Calculated properties

Crystal & System & Method & Remark & ²⁹Si principal hyperfine coupling constant (smallest in magnitude) [MHz] & Intermediate-magnitude principal value of the ²⁹Si hyperfine tensor [MHz] & Largest-magnitude principal component of A(²⁹Si) [MHz] \\
\hline
silicon (Si) & pair made of the fluorine interstitial and arsenic at a substitutional site, charge +1, spin 1/2, about Cs symmetry, nucleus: Si with 4 Si at 2.35 to 2.36 Å, 4.4 Å from the atom with the most spin & DFT-HSE06 & this charge is never the stable one; probably depends on the cell's size; the isotropic part lacks core polarization & -22.0 & -22.4 & -22.8 \\